Simulation summary

r²SCAN gives Sc₂LiCuO₄ (R3̄m) (1:1 superlattice) (remark: doubtful) an orientationally averaged effective hole mass (harmonic average) of 5.061 m0.

PBEsol gives ordered GaP₀.₂As₀.₈ (Imm2) an orientationally averaged effective hole mass (harmonic average) of 0.109 m0, a Voigt–Reuss–Hill shear modulus of 45.09 GPa, a polycrystalline Young's modulus (Hill) of 112.0 GPa, a Poisson's ratio from the Hill-averaged bulk and shear moduli of 0.241 and an estimated Vickers hardness (empirical correlation) of 6.809 GPa.

TM predicts that La₂YTl₃S₃TeSe₂ (P1) has an orientationally averaged effective hole mass (harmonic average) of 0.395 m0.

r²SCAN predicts that TaSbV2O10 (Amm2) has an orientationally averaged effective hole mass (harmonic average) of 1.778 m0.

LDA gives BeCd₂Zn₃Te₆ (P3m1) an orientationally averaged effective hole mass (harmonic average) of 0.234 m0.

PBEsol predicts that In₄GaAl₃P₈ (I4̄m2) has an orientationally averaged effective hole mass (harmonic average) of 0.225 m0, a Voigt–Reuss–Hill shear modulus of 38.55 GPa, a polycrystalline Young's modulus (Hill) of 98.95 GPa, an elastic tensor component C11 of 136.0 GPa and an elastic tensor component C12 of 34.53 GPa.

LDA predicts that InGaBP₃ (Cm) has an orientationally averaged effective hole mass (harmonic average) of 0.208 m0.

r²SCAN+D3(BJ) gives LaSe₂Cl₂ (C2/m) (remark: doubtful: the gap is so narrow that the bands may be inverted) an orientationally averaged effective hole mass (harmonic average) of 5.415 m0.

r²SCAN gives ScAsO3 (R3m) an orientationally averaged effective hole mass (harmonic average) of 1.858 m0.

r²SCAN gives In2HfBr2I4 (C2/m) an orientationally averaged effective hole mass (harmonic average) of 0.759 m0.

HSE12s predicts that AuGaSe2O8 (C2/m) (remark: doubtful) has an orientationally averaged effective hole mass (harmonic average) of 5.421 m0.

r²SCAN+D3(BJ) predicts that Cs₃Rb₃Cl₂Br₄ (C2) (remark: doubtful) has an orientationally averaged effective hole mass (harmonic average) of 1.925 m0.

r²SCAN+rVV10 gives Pb₃HgSe₃Te (R3m) an orientationally averaged effective hole mass (harmonic average) of 0.682 m0.

r²SCAN gives AgLaTe₂ (R3̄m) an orientationally averaged effective hole mass (harmonic average) of 0.530 m0.

EV93 gives Sr₄As₂ClBr (P2/m) an orientationally averaged effective hole mass (harmonic average) of 0.810 m0.

rVV10 predicts that Hf₂Zr₂S₃Se₅ (P3m1) has an orientationally averaged effective hole mass (harmonic average) of 0.266 m0, a Voigt–Reuss–Hill shear modulus of 23.41 GPa, a polycrystalline Young's modulus (Hill) of 58.03 GPa, an elastic tensor component C11 of 118.9 GPa and an elastic tensor component C12 of 25.60 GPa.

r²SCAN gives calcium thioaluminate (CaAl₂S₄) (Cccm) (remark: doubtful) an orientationally averaged effective hole mass (harmonic average) of 0.795 m0.

r²SCAN+rVV10 gives SrCa₃Ge₂O₈ (Pm) an orientationally averaged effective hole mass (harmonic average) of 2.267 m0.

HLE16 gives Y₂VAsO₈ (I4̄m2) (remark: doubtful) an orientationally averaged effective hole mass (harmonic average) of 4.951 m0.

PBEsol predicts that RbIrSe2 (R-3m) has an orientationally averaged effective hole mass (harmonic average) of 0.731 m0, a Voigt–Reuss–Hill shear modulus of 34.80 GPa, a polycrystalline Young's modulus (Hill) of 88.07 GPa, an elastic tensor component C11 of 146.4 GPa and an elastic tensor component C12 of 43.38 GPa.

r²SCAN gives Ag₂AlGaS₂Te₂ (P1) an orientationally averaged effective hole mass (harmonic average) of 0.348 m0, a highest phonon frequency at q = 0 for the cell used in the calculation of 416.5 cm⁻¹ and a ΔE_mix vs. Cc AgAlSTe and Cc AgGaSTe of 0.745 meV/atom.

LAK gives KMg₄Sb₃ (R3̄m) an orientationally averaged effective hole mass (harmonic average) of 0.328 m0.

HSE06 gives MgHg3SeTe3 (Amm2) an orientationally averaged effective hole mass (harmonic average) of 0.086 m0.

r²SCAN predicts that Rb₄AuBr₃ (Cmmm) (remark: doubtful) has an orientationally averaged effective hole mass (harmonic average) of 3.566 m0.

r²SCAN predicts that Ga5C3N (P63mc) has an orientationally averaged effective hole mass (harmonic average) of 0.458 m0.

rVV10 gives H₂AsPZrO₆ (P3m1) an orientationally averaged effective hole mass (harmonic average) of 1.912 m0 and a highest phonon frequency at q = 0 for the cell used in the calculation of 2427 cm⁻¹.

rSCAN predicts that KSrBi (F4̄3m) (remark: doubtful) has an orientationally averaged effective hole mass (harmonic average) of 2.803 m0.

WC gives BeHgCdSe₃ (Imm2) an orientationally averaged effective hole mass (harmonic average) of 0.117 m0.

HSE06 gives Ca2AuN (R-3m) (remark: doubtful) an orientationally averaged effective hole mass (harmonic average) of 0.234 m0.

vdW-DF-cx gives Na₂GeSeTe (P2₁/m) (remark: doubtful) an orientationally averaged effective hole mass (harmonic average) of 0.343 m0.

LMBJ predicts that TlInF₂ (Imma) has an orientationally averaged effective hole mass (harmonic average) of 0.844 m0.

mTASK gives Mg2ZnPb3Se3Te3 (P31m) an orientationally averaged effective hole mass (harmonic average) of 0.600 m0.